| formula | theory | remark | Φ_Bn [eV] | Φ_Bp [eV] |
|---|---|---|---|---|
| WSi2(001)/Y3TaO7(010) interface | r²SCAN+rVV10 with HSE06 band edges | this method failed a lab check: a barrier's change between two metals on one substrate | 1.98 | 3.09 |